{"formula": "borosilicate glass with an atomic ratio B:Si = 4:15 (modeled as Si30B8O72)", "case": "one triplet O2 molecule, at one cell's bottleneck, in a ring of 6 Si, 2 B and 8 O atoms, centred 2.21 Å from the nearest atom of the undisturbed glass, closest contact O to O 2.47 Å", "xc": "PBE0-D3(BJ) on r2SCAN+rVV10 geometries", "remark": "not checked against measurements; the glass is a bond-switching model; the search can miss sites where the gas takes an electron or reacts", "bottleneck energy of the easiest permeation path through the glass, relative to the permeant in vacuum [eV]": 0.72, "diffusion activation energy ED (maximum along the most favourable pathway through the glass, measured from the most stable site) [eV]": 0.94}
{"formula": "non-crystalline SiOₓ of composition x = 1.75 (Si40O70 cell)", "case": "one NH3 molecule, at one cell's bottleneck, in a ring of 8 Si and 8 O atoms, centred 2.12 Å from the nearest atom of the undisturbed glass, closest contact H to O 2.26 Å", "xc": "PBE0-D3(BJ) on r2SCAN+rVV10 geometries", "remark": "not checked against measurements; the glass is a bond-switching model", "bottleneck energy of the easiest permeation path through the glass, relative to the permeant in vacuum [eV]": 0.65, "diffusion activation energy ED (maximum along the most favourable pathway through the glass, measured from the most stable site) [eV]": 1.32}
{"formula": "amorphous SiOₓ with x = 1.5 (modelled as Si44O66)", "case": "one N2 molecule, at one cell's bottleneck, in a ring of 6 Si and 6 O atoms, centred 2.18 Å from the nearest atom of the undisturbed glass, closest contact N to O 2.58 Å", "xc": "r2SCAN on r2SCAN+rVV10 geometries", "remark": "not checked against measurements; the glass is a bond-switching model", "bottleneck energy of the easiest permeation path through the glass, relative to the permeant in vacuum [eV]": 1.20, "diffusion activation energy ED (maximum along the most favourable pathway through the glass, measured from the most stable site) [eV]": 1.20}
{"formula": "GeSe2 glass", "case": "one He atom, at one cell's bottleneck, in a ring of 10 Ge and 10 Se atoms, centred 2.5 Å from the nearest atom of the undisturbed glass, closest contact He to Se 2.70 Å", "xc": "r2SCAN on r2SCAN+rVV10 geometries", "remark": "not checked against measurements; a learned potential made the glass", "bottleneck energy of the easiest permeation path through the glass, relative to the permeant in vacuum [eV]": 0.24, "diffusion activation energy ED (maximum along the most favourable pathway through the glass, measured from the most stable site) [eV]": 0.23}